Calculations on the formation of surface-bound C6H6 and H from adsorbed cyclo[CH2CHCHCHCHCH] on Ru(10-11) with r²SCAN+rVV10//rev-vdW-DF2 (remark: the same calculation in rev-vdW-DF2 missed its lab check; the saddle is mainly another motion than the bond's breaking) yield an energy barrier for the surface reaction from the adsorbed initial state of 0.22 eV.
Calculations on the reaction MoCl4* → MoCl3* + Cl* on Mo(110) precovered with 8.0 Cl per nm² (1.12 nm² cell) with r²SCAN+rVV10//rev-vdW-DF2 (remark: the same calculation in rev-vdW-DF2 missed its lab check on clean surfaces' barriers; the layer rearranges into a higher form than its reference, and a lower one may exist; an adsorbed state may be short-lived; the barrier may be far too high, as the path may not begin at the reactant's lowest pose) yield an energy barrier for the surface reaction from the adsorbed initial state of 0.36 eV.